Simulation summary

C2H5F6N2Bi [P21/c]
functional: LDA
electron effective mass m*: 1.89 m_e

Mn7 Nb6 [R-3m, No. 166]
functional: PET-OMat-S (machine-learned potential)
remark: without LO-TO splitting
top zone-centre optical mode: 283 cm^-1

cooperite (PtS), +1.5% biaxial strain parallel to (001)
functional: LDA
hole effective mass (harmonic mean over directions): 0.356 m_e
strain energy: 4.059 meV per atom
average in-plane normal stress (+ tensile, − compressive): 2.367 GPa

Ge1 Ru1 Ta1 [P-6m2, No. 187]
functional: PBEsol
remark: without LO-TO splitting
top zone-centre optical mode: 278 cm^-1